Calculated properties

compound  symmetry  case  method  remark  lowest resonant phonon-scattering frequency (sharp or broad, from the scattering phase shifts) [THz]
4H-SiC  P63mc  interstitial H, 4H polytype, charge -1  r2SCAN + T-matrix  not checked against measurements; the defect's scattering is probably a little low; a charged defect's resonance can depend on the cell's size  7.3